First-principles data

RbMnFeF₆ (F4̄3m) by HSE06 → calculated electronic band gap 3.50 eV
CaMgIn (P6̄2m) by PBE → formation energy -0.33 eV/atom
Al₈V₅O₂₀(PO₄)₃ (P1) by r2SCAN+U → formation energy -2.82 eV/atom
SrBiO₂Cl (P2₁/m), no spin by r2SCAN+rVV10 → formation energy -2.27 eV/atom